r2SCAN meta-GGA run on KAlSe2O8 [#164], external pressure of 8 GPa finished: strong-absorption edge at α = 10 × 10⁴ cm⁻¹ = 5.530 eV, optical reflectance for 589 nm light = 7.423 %, real part of the complex refractive index at 589 nm = 1.749, absorption index k at 589 nm = 0.000, real part of the complex refractive index at 193 nm = 2.054, absorption index k at 193 nm = 0.364
r2SCAN meta-GGA run on Mg4ZnCdO6 [C2] finished: strong-absorption edge at α = 10 × 10⁴ cm⁻¹ = 4.367 eV, optical reflectance for 589 nm light = 9.739 %, real part of the complex refractive index at 589 nm = 1.907, absorption index k at 589 nm = 0.000, real part of the complex refractive index at 193 nm = 2.080, absorption index k at 193 nm = 0.440
HSE06 hybrid DFT run on SrCa3Po4 [Pm-3m], +0.5% biaxial strain in the (110) plane finished: strong-absorption edge at α = 10 × 10⁴ cm⁻¹ = 3.177 eV, optical reflectance for 589 nm light = 22.54 %, real part of the complex refractive index at 589 nm = 2.808, absorption index k at 589 nm = 0.005, real part of the complex refractive index at 193 nm = 1.947, absorption index k at 193 nm = 2.227
HSE12 run on Cu2CdSiS4 [#31] finished: strong-absorption edge at α = 10 × 10⁴ cm⁻¹ = 4.205 eV, optical reflectance for 589 nm light = 18.59 %, real part of the complex refractive index at 589 nm = 2.516, absorption index k at 589 nm = 0.000, real part of the complex refractive index at 193 nm = 2.719, absorption index k at 193 nm = 1.189